DFT results

r²SCAN+rVV10 run on amorphous ZrSiO4, reaction Zr-O + H2O → Zr-OH + H-O of one molecule with one Zr-O bond, at one 2.02 Å bond picked for a low product, with the attacked Zr bonded to 6 O, and the leaving O to 3 Zr at angles of 92° and 159° to the bond, with the molecule beside it, before it reacts (remark: a learned potential made the glass; other bonds change too) finished: Bader charge of the attacked Zr = 2.73 e, Bader charge of the leaving O = -1.27 e, Bader charge of the molecule's O = -1.34 e, Bader charge of the transferred H = 0.67 e